Calculated properties

We ran PBEsol on VRuCuZn in F-43m, no. 216 (remark: doubtful: the cell is unstable against strain in DFT) and found that its c11 is 188.2 GPa, its c12 is 208.5 GPa and its c44 is 76.21 GPa.